## K2Li3GaO4 (potassium lithium gallium oxide) [P2_1/c]
DFT-PBE results
shortest bond length from K to its first coordination sphere: 2.732 Å
longest center-to-vertex distance in the K coordination polyhedron: 3.089 Å

## B20 iron monosilicide, +1% biaxial strain in the (111) plane
DFT-PBEsol results
strain energy Es: 3.228 meV per atom
average of the two in-plane principal stresses (tension taken as positive): 4.882 GPa